Computed values

formula  space group  case  theory  result  expt.
Cu6PtGa  P4/mmm, tetragonal  -3% (110) biaxial strain  DFT-PBE  lattice constant a 3.777 Å; c lattice constant 7.100 Å; ρ 10.62 g/cc; average nearest-neighbor distance ⟨dNN⟩ 2.573 Å; shortest Pt–neighbor distance in the first coordination shell 2.579 Å; longest Pt–neighbour distance in the first coordination sphere 2.759 Å  -
KSrFeO3  Cmce, orthorhombic  -  PBE+U  lattice constant a 5.796 Å; lattice parameter b 11.31 Å; c lattice constant 12.38 Å  -
Y3ScO6  R3, rhombohedral  -  DFT-PBE  lattice constant a 5.685 Å; c lattice constant 14.89 Å; ρ 4.873 g/cc; average nearest-neighbor distance ⟨dNN⟩ 2.175 Å  -
CaZn3O4  I-42m  -  DFT-r2SCAN  lattice constant a 4.787 Å; c lattice constant 9.114 Å; ρ 4.775 g/cc; average nearest-neighbor distance ⟨dNN⟩ 2.010 Å; shortest Zn–neighbor distance in the first coordination shell 1.974 Å; longest Zn–neighbour distance in the first coordination sphere 1.992 Å  -
tetradymite-type Sb2SeTe2  -  +1.6% (0001) biaxial strain  PBE+D3(BJ)  lattice constant a 4.254 Å; c lattice constant 28.81 Å; ρ 6.374 g/cc; average nearest-neighbor distance ⟨dNN⟩ 3.001 Å; shortest Se–neighbor distance in the first coordination shell 3.007 Å; longest Se–neighbour distance in the first coordination sphere 3.007 Å  unstrained Sb2SeTe2 (tetradymite type, R-3m): a = 4.188, c = 29.937 Å
Mo3FeN4  P2/m  -3% uniaxial strain along [010]  DFT-PBE  lattice constant a 4.998 Å; lattice parameter b 2.759 Å; c lattice constant 5.618 Å; ρ 8.568 g/cc; average nearest-neighbor distance ⟨dNN⟩ 2.136 Å; shortest N–neighbor distance in the first coordination shell 2.127 Å  -
ZnAl6SiN8  Pm, monoclinic  +0.75% (010) biaxial strain  DFT-PBE  lattice constant a 5.061 Å; lattice parameter b 6.268 Å; c lattice constant 5.426 Å; ρ 3.545 g/cc; average nearest-neighbor distance ⟨dNN⟩ 1.851 Å; shortest Zn–neighbor distance in the first coordination shell 2.046 Å  -
SnSi4C3Ge2  P3m1, trigonal  -  DFT-PBEsol  lattice constant a 3.465 Å; c lattice constant 14.73 Å; ρ 4.472 g/cc; average nearest-neighbor distance ⟨dNN⟩ 2.015 Å  -